tetragonal zirconium dioxide, at 7.5 GPa by PBEsol => theoretical Eg 3.99 eV [experimental value: ZrO2 (tetragonal, P42/nmc) at ambient pressure: band gap = 5.8 eV]